DFT results

VIr2 (space group I41/amd)
functional: PBEsol+DMFT
largest long-lived d-shell local moment in the paramagnetic state: 0.283 Bohr magnetons
maximum short-time (τ = 0) d-shell moment: 1.847 Bohr magnetons
ratio of the quasiparticle effective mass to the band mass: 1.228